Formula; Symmetry; System; Functional; Remark; Zero phonon line (electron capture at charge +1) [eV]; Relaxation energy (electron capture at charge +1) [eV]; Mean phonon energy (electron capture at charge +1) [meV]; Lower bound on the Huang Rhys factor (electron capture at charge +1); Classical barrier to nonradiative capture (electron capture at charge +1) [eV]; Emission width at 300 K (electron capture at charge +1) [eV]
HfZrO4; P-1; As on Hf's site, an ordered alloy; r2SCAN with HSE06 band edges; this method missed its lab check on levels; 2.72; 1.79; 49; 36.4; 0.12; 0.81